First-principles data

GGA-PBEsol gives C₂Hf₂Nb₂SSe in P3m1 (2 + 2 superlattice) a formation enthalpy of -1.11 eV per atom.